Computed values

Q: What does PBE0-D3(BJ)/SMD//B3LYP-D4 with 12 explicit outer waters give for the formation of [MoO$_2$(O$_2$)(OH)]⁻ and H$_2$O from [MoO$_3$(OH)]⁻ and H$_2$O$_2$ in aqueous media (ligand, in any protonation state: peroxide) (remark: not checked against measurements, and ωB97M-V/SMD's mean absolute error on binding constants is 1.8 log units)?
A: The log K at 25 °C is 2.7.

Q: What does r2SCAN+rVV10 give for the reaction SiH4(g) → SiH3* + H* (dissociative adsorption) at the two atoms of one dimer (bare Ge and bare Ge) on clean Ge(001)-2×1, strained by −3.0% in its plane (2.41 nm² cell)?
A: The R(Si-Ge) in the transition-state geometry, new bond is 2.71 angstrom, the R(H-Ge) in the transition-state geometry, new bond is 1.67 angstrom, the R(Si-H) in the transition-state geometry, bond broken is 1.79 angstrom and the lower bound on the magnitude of the imaginary frequency at the transition state is 307 cm^-1.

Q: What does B3LYP-D4/C-PCM give for the first transition state in the aqueous oxidation of the Si-Si bond of SiH2(OH)-SiH2PH2 (a cluster model of phosphorus-doped silicon) by HO2⁻ (3 further explicit waters, etchant at 1 mol/L, multistep oxidation; at this point: Si-O forms)?
A: The r(Si–Si_leaving) is 2.347 angstrom, the magnitude of the imaginary vibrational frequency is 57 cm^-1, the forming Si–O bond distance is 2.334 angstrom and the angle between the incoming and leaving groups at the reaction center is 79 deg.

Task: estimate the r2SCAN+rVV10//rev-vdW-DF2 result for Mo((CH3)3CNH)(NH3) adsorbed on Mo/N-terminated β-Mo2N(001) (remark: the same calculation in rev-vdW-DF2 missed its lab check).
Answer: reaction energy to form it from solid molybdenum and gaseous CH$_4$, NH$_3$ and H$_2$ 1.82 eV

Q: What does HSE06 (partly with r2SCAN force constants) + T-matrix and Boltzmann transport give for N on Si's site in diamond cubic Si [Fd-3m] (charge -1, N relaxed off the site, no free-carrier scattering, 1e20 defects/cm³, 300 K, relaxation-time approximation) (remark: the same calculation in r2SCAN missed its lab check on dopants that give free carriers; from a small supercell, whose images affect the defect strongly)?
A: The vibrational frequency below which modes carry 50% of the phonon heat flux is 1.5 THz and the cutoff phonon mean free path for 50% accumulation of κ$_{lat}$ is 1600 nm.

Q: What does r2SCAN give for an O atom (neighbours Ga at 1.84 Å (which has 4 O), Ga at 1.87 Å (4 O), Ga at 2.22 Å (5 O); 2.76 Å from the defect) at an O vacancy holding one H (charge 0; as H on metal; the missing O was bonded to 3 Ga; nearest metals Ga at 1.8 Å, Ga at 2.0 Å, Ga at 2.1 Å, Ga at 3.2 Å and Ga at 3.4 Å) in am-Ga$_2$O$_3$ (remark: not checked against measurements; a learned potential made the glass; this form is never the stable one in HSE06)?
A: The ¹⁷O a$_{iso}$ is -33.7 MHz, the ¹⁷O hyperfine principal value (smallest in magnitude) is -27.9 MHz, the principal value of A(¹⁷O) with the second-largest magnitude is -27.9 MHz and the principal ¹⁷O HFCC (largest in magnitude) is -45.3 MHz.

Q: What does ωB97M-V//ωB97X-D3(BJ) give for the gas-phase reaction Hf(CH3O)(MeCp)2(CH3) + SiH3OH → Hf(OSiH3)(CH3O)(MeCp)(CH3) + MeCpH (second reactant: a molecular model of a lone silanol, in its smallest model; surface modeled: silica; MeCpH: 1-methylcyclopentadiene) (remark: not checked against measurements)?
A: The activation enthalpy at 298 K relative to the separated reactants on the singlet surface is 52.3 kJ mol⁻¹.

Task: estimate the CCSD(T)//ωB97X-D3(BJ) result for the gas-phase DEA pathway of AsH$_2$(NH$_2$) with AsH$_2$⁻ as the ionic fragment and NH$_2$ as the neutral fragment (remark: not checked against measurements).
Answer: thermochemical threshold at 0 K 1.46 eV

Task: estimate the RPBE result for the fcc Cu(111) / Mo-terminated A15 Mo3Al(001) junction (listed from the bottom up, matched at 18:4 surface cells, strained by up to 2.2%, close-packed rows parallel) (remark: the same calculation in r2SCAN missed its lab check; an idealized interface).
Answer: work of adhesion between the lower Cu and the upper Mo$_3$Al 2.92 J m⁻²

Q: What does transition-state theory on RPBE//r2SCAN+rVV10 give for the etch step (*O)3Si(CH3) + H2O(g) → (*O)3Si(OH) + CH4(g) (H2O replacing CH3) on amorphous SiO2 with 4.1 Si-CH3 per nm² (at the Si that starts bonded to O at 1.61, O at 1.64, O at 1.66 and C at 1.84 Å, whose 1.84 Å bond breaks, 1.45 nm² cell) (remark: r2SCAN+rVV10 missed its lab check on barriers; may include the release of crowding strain; one patch of a glass that a learned potential made; one site of one small amorphous model)?
A: The log10 of the reaction rate per free site in s⁻¹ from the gas phase at 1 Torr and 25 °C is -33.3, the log10 of the reaction rate per free site in s⁻¹ from the gas phase at 1 Torr and 250 °C is -18.2 and the log10 of the reaction rate per free site in s⁻¹ from the gas phase at 1 Torr and 600 °C is -9.9.

Task: estimate the CCSD(T)//ωB97X-D3(BJ) result for the gas-phase dissociative ionization e⁻ + GaH(NMe3) → Ga(NMe3) + H⁺ + 2 e⁻ (remark: not checked against measurements).
Answer: thermochemical threshold at 0 K 16.52 eV

Q: What does r2SCAN+rVV10//rev-vdW-DF2 give for the elementary step cyclo-C5* → CCCCC* on the Ru(10$\bar{1}$5) surface (ring-C5: a ring of bare carbon atoms) (remark: the same calculation in rev-vdW-DF2 missed its lab check)?
A: The activation energy from the adsorbed reactant is 0.16 eV.

Q: What does ωB97M-V//ωB97X-D3(BJ) give for the gas-phase dissociation Te(vinyl)Cl⁻ → Te(vinyl) + Cl⁻ (remark: not checked against measurements)?
A: The dissociation energy at 0 K is 0.62 eV.

Q: What does DD-PBE0 on HSE06 geometries give for the point defect Vac$_{Si}$ in zircon (ZrSiO$_4$) (charge state -1, total spin 1/2, approximate point group C1) (remark: the state is in doubt)?
A: The total spin-up minus spin-down population of the O atoms is 1.00 electrons, the total spin-up minus spin-down population of the Si atoms is 0.00 electrons and the total spin-up minus spin-down population of the Zr atoms is 0.00 electrons.

Q: What does HSE06 give for As on O's site in Cu2O [Pn-3m]?
A: The nearest-neighbour distance d$_{NN}$ of As (neighbour: Cu), charge +1 is 2.17 angstrom, the displacement of As from the lattice site in charge state +1 is 0.49 angstrom, the nearest-neighbour distance d$_{NN}$ of As (neighbour: Cu), charge 0 is 2.24 angstrom, the displacement of As from the lattice site in charge state 0 is 1.08 angstrom, the nearest-neighbour distance d$_{NN}$ of As (neighbour: Cu), charge -1 is 2.21 angstrom and the displacement of As from the lattice site in charge state -1 is 0.25 angstrom.

Task: estimate the TASK result for beta′-AgZn [Pm-3m] (remark: not checked against measurements).
Answer: ballistic-limit conductance per cross-sectional area, current crossing the (001) plane 0.924 ×10¹⁵ S/m², ballistic-limit conductance per cross-sectional area, current crossing the (110) plane 0.902 ×10¹⁵ S/m², ballistic-limit conductance per cross-sectional area, current crossing the (111) plane 0.957 ×10¹⁵ S/m² and orientation-averaged ballistic conductance per unit area 0.924 ×10¹⁵ S/m²

Q: What does harmonic transition-state theory on r2SCAN+rVV10//rev-vdW-DF2 give for the reaction Ni(CH2CHCH2)2* → Ni(CH2CHCH2)(CH2CHCH)* + H* on Al/Ni-terminated NiAl(110) (remark: the same calculation in rev-vdW-DF2 missed its lab check on barriers)?
A: The lg(k$_{fwd}$/s⁻¹) at 200 °C is 8.2, the lg(k$_{fwd}$/s⁻¹) at 300 °C is 9.1, the lg(k$_{fwd}$/s⁻¹) at 400 °C is 9.7, the log10(k$_{rev}$/s⁻¹) at 300 °C, per site at unit coverages is 2.0 and the log10 of the probability of reaction per surface impingement from the gas at 300 °C is -0.1.

Task: estimate the harmonic transition-state theory on optB88-vdW//rev-vdW-DF2 result for the reaction Ru(Me-amd)2(CO)2* → Ru(Me-amd)2(CO)* + CO* on Al-terminated RuAl(100) (Me-amd: N,N'-dimethylacetamidinate) (remark: the same calculation in rev-vdW-DF2 missed its lab check on barriers; DFT didn't follow the whole path).
Answer: lg(k$_{fwd}$/s⁻¹) at 200 °C 2.8, lg(k$_{fwd}$/s⁻¹) at 300 °C 4.6, lg(k$_{fwd}$/s⁻¹) at 400 °C 5.9, log10(k$_{rev}$/s⁻¹) at 300 °C, per site at unit coverages -12.5 and log10 of the probability of reaction per surface impingement from the gas at 300 °C 0.0

Q: What does PBEsol give for B2 IrAl [Pm-3m] (r2SCAN structure)?
A: The ρ₀λ product (constant mean free path approximation) is 22.8 ×10⁻¹⁶ Ω m².

Task: estimate the r2SCAN+rVV10 result for the reaction O-H* + SiH3(NiPr2) → O-SiH3* + HNiPr2 (first ligand exchange) on hydroxylated (0001) surface of α-Al$_2$O$_3$ with a bridging OH density of 15.3 nm⁻² (1.37 nm² surface cell).
Answer: zero-point correction to E$_a$ from the adsorbed state -0.10 eV, ZPE(TS) − ZPE(separated reactants) -0.08 eV, ΔZPE_ads before reaction 0.02 eV and zero-point energy correction to the reaction energy from the separated reactants to the separated products 0.03 eV

Task: estimate the LDA result for (Al, Ta) co-doped rutile TiO$_2$ with 1 Al and 1 Ta on Ti sites in 8 formula units (lowest-energy configuration found, (101) film coherently strained to IrO$_2$, space group P1, ideal rutile axes) (remark: the same calculation in r2SCAN+rVV10 missed its lab check; for one orientation of the dopants; r2SCAN+rVV10 missed a lab check of how strain shifts anatase's soft mode; undoped rutile TiO2 comes out much too soft).
Answer: soft-mode wavenumber along a 109 cm^-1, frequency of the soft mode polarized along b 118 cm^-1, frequency of the soft mode polarized along c 138 cm^-1, fractional soft-mode contribution to ε$_{ion}$ along a 0.20, soft-mode fraction of the ionic dielectric constant along b 0.40 and soft-mode fraction of the ionic dielectric tensor component ε$_{ion}$,cc 0.11

Q: What does HSE06 ΔSCF give for the mean line of the regular In atoms inside the In0.5Ga0.5As in a stack of Al2O3 on In0.5Ga0.5As(110) (remark: one small model of the interface; the alloy is an ordered stand-in)?
A: The solid-minus-gas difference in indium 3d binding energy, taken from the top of the In$_{0.5}$Ga$_{0.5}$As valence band for the solid and from the vacuum level for InCl$_3$ gas is -9.48 eV.

Task: estimate the harmonic transition-state theory on r2SCAN+rVV10//rev-vdW-DF2 result for the reaction dmap* + H2O* → Hdmap* + OH* on Ni(111) (Hdmap: 1-dimethylamino-2-propanol, dmap: 1-dimethylamino-2-propoxide) (remark: the same calculation in rev-vdW-DF2 missed its lab check on barriers).
Answer: log10 of the forward reaction rate per site in s⁻¹ at unit coverages and 200 °C 5.7, log10 of the forward reaction rate per site in s⁻¹ at unit coverages and 300 °C 6.7, log10 of the forward reaction rate per site in s⁻¹ at unit coverages and 400 °C 7.3 and log10(k$_{rev}$/s⁻¹) at 300 °C, per site at unit coverages 11.4

Q: What does RPBE//rev-vdW-DF2 give for the reaction BBB* → B2* + B* on Rh(211) (remark: not checked against measurements; the surface itself rearranges)?
A: The reaction energy at infinite separation of the adsorbed species is 0.04 eV.